Calculated properties

crystal, space group, theory, net magnetization [μ_B/atom]
C20H26CoF8N4O10, P-1, r²SCAN+rVV10, 0.04
C7H11NNiO8, P-1, r²SCAN+U+rVV10, 0.07
Fe3IrP8, P2/m, r²SCAN, 0.08
KAg2CuCl6, P1, r²SCAN+U+rVV10, 0.10
Sc3FeGa3Ge2, P-62m, r²SCAN, 0.00
CsUZrTe5, Pmma, r²SCAN+rVV10, 0.00
Ag4CuCl8, C2/m, r²SCAN+U+rVV10, 0.00
Cs2CaPaS4, P2/m, r²SCAN+rVV10, 0.00
Na3La2PaS6, C2/m, r²SCAN, 0.00
Ti2CrCoRh2Al2, P-4m2, r²SCAN, 0.12
BaFeAsF, P4/nmm, r²SCAN, 0.00
Na2UBr6, P-3m1, r²SCAN+U, 0.22
AgCoF6, P-1, r²SCAN+U+rVV10, 0.00
Ag6AlF12, R-3, r²SCAN, 0.16
Sc8CoNi2, C2/m, r²SCAN, 0.02
Fe3Ni2Pt2, C2/m, r²SCAN, 1.61